At the PW6B95-D3(BJ)//ωB97X-D3(BJ) level, the product complex for the gas-phase ligand-exchange reaction HfH3Cl + SiH4 → HfH4 + SiH3Cl (singlet state) (remark: not checked against measurements) shows an enthalpy at 298 K with respect to the infinitely separated reactants of 84.5 kJ/mol.
According to r2SCAN meta-GGA, cubic SrTiO3 (Pm-3m) with H/(H+O) = 4.17% (2.1×10²¹ cm⁻³) (periodic dopants in charge state q = 0, undoped lattice parameters from r2SCAN) (remark: not checked against measurements) has a SOC-induced change in E_F − E_CBM (undoped host, rigid-band approximation, same electron concentration) of 0.010 eV.
According to r2SCAN on r2SCAN+rVV10 geometries, a surface Hf atom (bonded to 6 O, and to O of the adsorbate; 1.5 Å below the adsorbate-free surface's top heavy atom) beside the adsorbed product of the step O-ZnEt* + H2O → O-Zn(OH)* + C2H6 (earlier: ZnEt2 binds at O-H and loses Et as C2H6) on hydroxylated monoclinic HfO2(-111), with 2.3 terminal OH and 2.3 bridging OH per nm² (coverage 0.76 per nm²) (remark: the product may have lower forms) has a net Bader charge of the hafnium atom in the ground state of 2.66 e and a Q_Bader of Hf (final state, incl. core-hole charge) of 2.80 e.
According to rev-vdW-DF2, adsorbed HCl on Si-terminated NbSi2(10-12) carrying 5.2 pre-adsorbed Cl per nm² (1.53 nm² of surface per periodic cell) has a net adsorbate charge (Bader partitioning of the electron density) of -0.02 e, a work function change upon adsorption, ΔΦ of 0.05 eV and a top harmonic vibrational frequency of the adsorbed species of 2540 cm-1.